* AlMoNi2 (No. 123): SCAN (remark: doubtful: it includes the strain energy of another functional's geometry) heat of formation -0.35 eV atom⁻¹
* F6FeFr (No. 166): DFT (LDA) heat of formation -2.31 eV atom⁻¹
* CuAu2AgIn (P3m1): PET-OMat-S (machine-learned potential) heat of formation -0.03 eV atom⁻¹
* Ga3HfNb3Ti3Zr2 (No. 35): DFT-PBEsol heat of formation -0.28 eV atom⁻¹